Relaxed structures from a DFT study of interstitial O near the interface of SiO2 on Si3N4

They can include metastable forms and reference structures, such as a clean host or a free molecule. Learned potentials proposed many of the starting structures, and made any amorphous part.

A periodic cell (H22N162O151Si194, charge -1, net moment 1 μB), relaxed in HSE06:
529
Lattice="11.3 11.3 0 -11.3 11.3 0 0.0291 0.0511 25.4063" pbc="T T T"
O 6.297 10.145 0.14
Si 6.87 8.627 0.241
O -4.993 10.145 0.154
Si -4.44 8.621 0.253
Si -8.082 9.74 0.316
Si 3.209 9.725 0.304
O -0.817 10.572 0.307
O 10.502 10.596 0.333
N 1.799 17.784 0.344
O -2.275 5.859 0.391
N 1.794 6.465 0.362
O -2.337 17.237 0.41
N -0.576 19.178 0.43
N -0.58 7.854 0.452
Si -1.667 2.247 0.705
Si -1.687 13.597 0.67
O 4.987 5.928 0.815
N -7.105 8.376 0.815
N 4.19 8.37 0.815
O 4.995 17.233 0.793
N 1.672 9.262 0.877
N 1.679 20.575 0.881
O -0.219 2.947 0.956
Si 1.096 13.37 0.998
O -0.265 14.308 1.021
Si 1.155 2.029 1.073
N 3.771 11.144 1.08
N -7.521 11.152 1.103
Si -5.17 16.107 1.094
Si 6.115 16.103 1.083
N -3 3.092 1.299
Si 3.484 3.838 1.343
Si -5.789 10.913 1.295
Si 5.502 10.911 1.28
N -3.031 14.408 1.298
Si 3.464 15.134 1.284
Si -1.286 6.606 1.425
Si -1.294 17.933 1.414
N -5.037 12.34 1.635
N 6.262 12.338 1.618
O 2.531 13.843 1.58
O 2.552 2.553 1.698
N -6.21 14.82 1.745
N 5.074 14.815 1.71
N -4.678 7.963 1.84
N 6.628 7.974 1.834
N -2.044 12.186 1.809
N 9.261 12.17 1.843
Si -0.688 11.144 1.852
Si 10.621 11.129 1.891
N -0.09 5.506 2.024
Si 1.527 6.137 1.983
N -0.096 16.832 2.009
Si 1.527 17.439 1.959
Si -3.526 12.905 2.074
Si 7.769 12.896 2.08
N 0.676 0.887 2.225
N 0.671 12.201 2.167
N 2.712 16.256 2.322
N 2.718 4.969 2.354
N -4.199 5.28 2.435
Si -6.271 8.419 2.378
Si 5.031 8.422 2.372
N -4.2 16.591 2.455
Si 1.291 9.201 2.569
Si 1.307 20.496 2.574
Si -5.779 13.461 2.736
Si 5.507 13.464 2.709
Si -3.272 3.893 2.803
N -0.324 9.794 2.84
N -6.096 10.056 2.811
N 5.193 10.063 2.8
Si -3.274 15.199 2.81
N -2.155 7.101 2.906
H -1.039 9.082 2.936
Si -7.542 11.023 2.893
Si 3.743 11.026 2.871
N -2.148 18.424 2.912
H -1.025 20.356 2.947
N -0.314 21.074 2.86
Si -3.91 6.92 2.956
Si -3.903 18.232 2.956
N 1.465 7.552 3.086
N 1.482 18.848 3.078
N -4.223 13.846 3.426
N 7.062 13.849 3.411
Si -0.32 15.917 3.443
Si -0.323 4.617 3.47
H 3.632 6.882 3.467
N -8.917 10.187 3.517
N 2.373 10.189 3.504
H 3.613 18.197 3.475
N -6.994 12.568 3.645
N 4.29 12.576 3.615
N -1.817 3.849 3.743
N -6.901 7.488 3.692
N 4.402 7.493 3.69
N 0.879 14.724 3.728
N -1.811 15.154 3.739
Si 0.706 1.693 3.835
N 0.871 3.424 3.756
Si 0.706 12.992 3.788
Si 2.381 15.54 3.834
Si 2.375 4.239 3.857
H -1.574 1.869 4.1
H -1.574 13.153 4.069
N -0.831 12.579 4.432
N -0.838 1.282 4.454
Si -1.651 6.715 4.539
Si -1.644 18.016 4.538
N -4.48 7.375 4.583
N 6.824 7.385 4.586
N -0.138 17.293 4.646
N 2.406 5.667 4.739
N -0.145 5.996 4.657
Si 1.337 6.921 4.728
N 2.416 16.965 4.721
Si 1.342 18.215 4.717
N -9.344 12.44 4.91
N 1.95 12.441 4.884
N 3.423 3.524 5.005
N 3.428 14.823 4.986
N -2.867 5.553 5.123
Si -9.41 10.715 5.1
Si 1.885 10.719 5.089
Si -7.78 13.16 5.11
Si 3.513 13.16 5.091
N -2.862 16.855 5.122
Si -6.063 7.203 5.158
Si 5.241 7.208 5.157
H -3.876 13.758 5.198
H 7.408 13.76 5.201
Si -2.278 4.017 5.458
Si -2.267 15.319 5.454
N 0.321 10.411 5.671
N 0.323 21.71 5.677
N -2.044 7.779 5.848
Si -1.016 11.613 5.771
Si 10.28 11.605 5.782
Si -3.522 6.848 5.924
Si -3.516 18.149 5.923
N -2.035 19.075 5.854
Si 3.304 4.99 5.964
N 4.864 5.666 6.019
N -3.235 14.01 5.962
N 8.055 14.006 5.959
Si 3.304 16.283 5.951
N 4.863 16.962 6.019
N 1.852 7.696 6.216
N -8.235 10.139 6.244
N 3.061 10.141 6.234
N 1.859 18.99 6.208
N -2.38 10.685 6.273
N 8.918 10.678 6.275
H -0.458 4.993 6.364
H -5.752 10.665 6.428
H 5.543 10.667 6.423
H -0.444 16.289 6.36
N -6.24 8.272 6.552
N 5.056 8.274 6.554
N -1.129 4.292 6.653
N -7.126 12.829 6.688
N 4.167 12.831 6.673
N -1.121 15.595 6.652
Si -7.948 8.518 6.794
Si 3.348 8.523 6.795
Si -2.011 9.087 6.89
Si -2.01 20.382 6.895
Si -7.025 11.127 6.973
Si 4.269 11.129 6.964
N -0.573 0.846 7.321
N -0.571 12.152 7.313
N 2.28 5.169 7.377
N -4.304 6.554 7.398
Si 0.348 10.639 7.375
N 2.279 16.463 7.365
Si -5.511 16.571 7.429
Si 5.787 16.569 7.429
N -4.303 17.854 7.397
Si 0.351 21.936 7.381
Si -3.832 13.79 7.548
Si 7.463 13.785 7.549
N -5.239 14.843 7.65
N 6.059 14.84 7.647
Si 1.829 6.792 7.743
N -3.612 9.164 7.734
N 7.687 9.16 7.736
Si -3.322 10.898 7.745
Si 7.973 10.892 7.745
Si 1.832 18.086 7.736
Si -4.978 8.136 7.847
Si 6.32 8.134 7.846
N -0.547 9.285 7.95
N -4.507 12.171 7.915
N 6.789 12.167 7.912
N -0.545 20.582 7.953
N -9.672 11.505 8.143
N 1.623 11.506 8.142
Si -6.624 13.845 8.086
Si 4.671 13.842 8.077
Si -1.048 3.789 8.244
Si -1.047 15.093 8.243
N 0.586 3.153 8.275
N 3.163 7.692 8.326
N 0.585 14.454 8.278
N 3.166 18.986 8.323
Si 0.53 1.49 8.412
Si 0.526 12.791 8.414
N -2.376 2.711 8.505
N -2.375 14.017 8.509
Si 1.956 4.062 8.631
Si 1.957 15.361 8.626
N -7.088 10.842 8.7
N 4.206 10.844 8.693
N 4.902 5.542 8.847
N 4.903 16.839 8.848
N 0.583 6.951 8.941
N -8.035 14.386 8.88
N 3.264 14.383 8.874
N 0.588 18.248 8.937
N -2.427 11.166 9.186
N 8.869 11.16 9.184
Si -5.639 11.67 9.232
Si 5.655 11.667 9.228
Si 0.238 8.606 9.298
Si 0.243 19.9 9.296
Si 4.297 7.015 9.436
Si -8.709 10.968 9.431
Si 2.586 10.97 9.431
Si 4.299 18.314 9.437
N -5.683 8.146 9.459
N 5.615 8.146 9.459
N -1.078 4.856 9.586
Si -1.896 12.761 9.585
Si 9.406 12.753 9.578
N -1.077 16.16 9.586
H -6.026 16.284 9.606
H 5.273 16.28 9.606
N -6.208 13.157 9.706
N 5.089 13.155 9.7
N 1.688 9.549 9.864
N 1.693 20.845 9.862
N -0.214 1.259 9.969
N -0.216 12.567 9.977
H -1.93 4.841 10.125
H -1.925 16.138 10.131
N 1.707 4.83 10.162
Si 0.246 5.74 10.2
N 1.712 16.132 10.158
Si 0.25 17.04 10.199
N -4.834 10.649 10.293
N 6.461 10.649 10.291
Si -7.738 13.595 10.413
Si 3.561 13.594 10.408
Si -3.25 11.181 10.676
Si 8.045 11.18 10.673
N -8.894 12.292 10.665
N 2.404 12.294 10.665
Si -5.428 9.138 10.838
Si 5.869 9.138 10.838
N -0.396 8.682 10.89
N -0.39 19.977 10.888
N 3.863 6.49 11.028
H -2.498 7.039 11.033
N -2.861 12.877 10.981
N 8.441 12.874 10.976
N 3.867 17.79 11.028
H -2.495 18.336 11.034
Si 2.927 5.021 11.346
Si 2.93 16.32 11.345
Si 0.651 0.852 11.369
Si 0.646 12.161 11.38
Si 1.173 9.212 11.462
Si 1.178 20.506 11.46
N -7.633 14.775 11.707
N 3.668 14.772 11.703
N -0.131 6.252 11.836
Si -1.326 7.537 11.764
N -0.126 17.55 11.836
Si -1.322 18.835 11.765
O -4.244 8.744 11.913
O 7.053 8.742 11.91
N -6.821 9.166 11.908
N 4.475 9.167 11.907
N -2.592 10.758 12.229
N 8.706 10.755 12.224
Si -7.529 7.632 12.312
Si 3.767 7.634 12.311
N -10.347 10.67 12.269
N 0.95 10.676 12.274
N 2.04 8.014 12.391
N 2.044 19.311 12.394
Si -2.217 12.47 12.493
Si 9.085 12.465 12.485
N -0.51 1.587 12.591
N -0.517 12.89 12.614
O 2.234 5.419 12.773
O 2.237 16.715 12.773
Si 1.155 6.617 12.929
O -5.695 16.036 12.93
O 5.601 16.031 12.93
Si 1.159 17.914 12.931
Si -3.855 9.934 12.996
Si 7.444 9.93 12.995
N -5.205 11.058 13.026
N 6.094 11.055 13.024
Si 4.525 14.825 13.249
N -1.691 8.162 13.314
Si -6.677 10.233 13.31
Si 4.619 10.235 13.309
Si -6.772 14.833 13.25
N -1.69 19.464 13.312
H -1.122 8.976 13.518
O -8.028 11.109 13.511
O 3.271 11.117 13.509
H -1.117 20.274 13.517
O -5.892 13.536 13.583
O 5.413 13.533 13.578
N -6.634 7.049 13.743
N 4.661 7.05 13.743
O -3.26 12.942 13.668
O 8.043 12.934 13.664
Si -9.589 10.738 13.791
Si 1.71 10.745 13.795
Si -5.288 5.954 13.908
O -3.842 6.744 13.883
Si -4.789 12.443 13.949
Si 6.513 12.438 13.946
Si -5.286 17.26 13.909
O -3.841 18.05 13.879
Si 0.121 1.879 14.13
O 1.18 3.088 14.199
Si 0.103 13.175 14.167
O 1.162 14.384 14.227
O 0.841 6.887 14.506
Si -2.888 7.934 14.515
O 0.843 18.186 14.508
Si -2.884 19.235 14.516
O 3.596 3.733 14.605
N -3.724 9.437 14.643
N 7.573 9.436 14.642
O -10.356 11.87 14.609
O 0.939 11.864 14.624
O 3.592 15.015 14.602
O 1.526 9.423 14.671
O 1.515 20.722 14.673
N -6.437 9.54 14.89
N 4.855 9.541 14.889
O -1.045 2.141 15.192
Si -6.767 7.912 15.236
Si 4.526 7.913 15.236
O -5.101 5.151 15.313
O -1.051 13.422 15.251
O -5.095 16.46 15.313
Si 2.245 3.293 15.419
Si 2.242 14.593 15.433
Si 1.539 8.021 15.455
O -4.898 11.829 15.459
O 6.398 11.825 15.458
Si 1.543 19.319 15.456
Si -5.005 10.192 15.627
Si 6.29 10.187 15.625
O 3.057 7.622 15.818
O 3.063 18.924 15.81
O -2.184 7.745 15.951
O -2.177 19.052 15.95
O -8.875 13.181 16.243
O -5.659 7.384 16.322
O 5.642 7.394 16.316
O 2.42 13.18 16.265
O 1.537 4.369 16.455
O 1.568 15.7 16.451
Si -4.965 5.952 16.708
Si -4.961 17.263 16.709
Si -1.048 1.973 16.793
O -0.792 5.78 16.82
O -0.804 17.069 16.803
O 0.833 8.237 16.879
Si -1.022 13.286 16.862
O 0.859 19.533 16.892
Si -1.996 6.774 17.227
O -5.138 9.967 17.232
O 6.157 9.961 17.233
O 8.766 12.83 17.163
Si -1.988 18.077 17.228
O 0.099 0.953 17.263
O -3.471 6.081 17.319
O 0.112 12.235 17.299
O -2.488 12.855 17.297
O -3.471 17.403 17.323
Si 0.216 4.658 17.398
Si -9.594 12.195 17.368
Si 1.714 12.185 17.396
Si 0.254 15.999 17.41
O -0.709 3.354 17.516
O -9.309 10.579 17.454
O 1.986 10.559 17.497
O -0.616 14.66 17.562
O -5.825 16.424 17.736
O 5.484 16.401 17.742
Si 1.224 9.242 18.108
Si 1.277 20.552 18.101
O -6.632 14.095 18.37
O 4.709 14.065 18.399
Si 7.991 13.073 18.549
O -1.63 7.485 18.644
Si -5.447 10.76 18.624
Si 5.856 10.753 18.623
O -4.048 14.533 18.578
O 7.296 14.534 18.584
O -1.613 18.812 18.633
O -0.205 9.671 18.741
O -4.43 11.97 18.738
O 6.862 11.98 18.704
O -9.027 12.857 18.732
Si -3.312 13.096 18.66
Si -5.505 15.205 18.735
Si 5.82 15.19 18.743
O 4.407 11.445 18.795
O -6.898 11.463 18.764
O 2.295 12.847 18.752
O -0.146 20.971 18.759
O 0.586 5.073 18.898
O 0.637 16.515 18.866
Si -7.461 12.938 19.135
O 2.101 8.383 19.194
Si 3.851 12.925 19.17
O 2.227 19.758 19.168
Si -1.324 8.814 19.547
Si -1.284 20.122 19.548
O 9.068 12.787 19.709
O -2.75 9.523 19.768
O 8.598 9.559 19.775
O -5.274 9.778 19.904
O 6.072 9.806 19.922
O -2.318 12.84 19.887
O 3.841 6.563 20.228
O -5.604 15.911 20.168
O 5.767 15.901 20.181
O 3.96 17.919 20.232
Si 0.741 4.955 20.5
Si 2.506 7.459 20.483
Si 0.806 16.369 20.482
Si 2.627 18.834 20.466
O 1.938 15.199 20.587
O 1.844 3.797 20.727
O -7.375 13.403 20.678
O 3.934 13.399 20.707
Si -3.948 9.777 20.846
O 1.315 6.424 20.919
Si 7.402 9.812 20.854
O 1.44 17.827 20.885
O -0.699 8.677 21.047
Si 4.843 5.605 21.096
Si 4.875 16.886 21.104
O -0.676 20.03 21.061
Si 8.986 12.269 21.239
O -2.706 15.499 21.242
O -0.642 4.528 21.292
Si -2.41 12.237 21.399
O -0.483 16.052 21.355
Si 3.141 3.237 21.516
O -3.701 11.224 21.533
O 7.687 11.301 21.487
Si 3.109 14.561 21.485
O -1.129 11.257 21.605
O 10.258 11.348 21.601
O 2.866 8.446 21.726
O -8.341 8.525 21.72
O 3.986 4.54 21.979
O -5.455 6.432 22.048
O 5.797 6.523 21.994
O -4.039 8.629 21.982
O 7.283 8.69 22.011
O 8.975 13.684 22.034
O 4.008 15.827 21.971
Si -0.492 9.893 22.138
Si -0.443 21.245 22.136
Si -1.52 14.964 22.3
O 1.082 10.222 22.371
O -10.168 10.264 22.361
O -2.437 13.475 22.386
Si -1.255 3.534 22.462
O -8.638 13.754 22.821
O 2.518 13.805 22.753
O -0.15 14.099 22.79
Si -4.47 7.363 22.902
Si 6.827 7.382 22.884
O -0.01 2.676 23.009
Si -9.083 9.226 22.962
Si 2.168 9.19 22.968
O -3.171 6.49 23.33
O -3.194 17.804 23.326
O -1.181 9.375 23.503
O -1.155 20.771 23.502
Si 1.213 14.306 23.55
Si 1.412 2.937 23.688
O -1.979 4.302 23.694
O 1.408 15.967 23.736
O 1.455 4.614 23.761
O 1.277 8.118 23.803
O -1.935 15.617 23.802
O 1.302 19.465 23.79
O 3.676 6.54 24.024
O 3.663 17.867 24.003
O 3.2 9.822 24.061
O -8.074 9.858 24.076
N -5.189 7.782 24.401
N 6.108 7.789 24.396
Si -2.956 5.342 24.459
Si -2.954 16.653 24.458
Si 2.542 5.5 24.595
Si 2.518 16.812 24.554
H 9.544 13.112 24.741
H -1.722 13.151 24.711
O 1.307 13.276 24.822
O 1.506 1.891 24.923
O -4.376 4.76 25.032
O -4.39 16.086 25.039
Si -6.606 7.169 25.132
Si 4.71 7.163 25.143
Si -1.35 9.242 25.094
Si -1.338 20.576 25.089
O 3.351 4.232 25.202
O 3.364 15.568 25.153
Si 1.072 7.979 25.393
O -2.863 8.862 25.387
O 8.442 8.912 25.363
Si 1.08 19.299 25.377
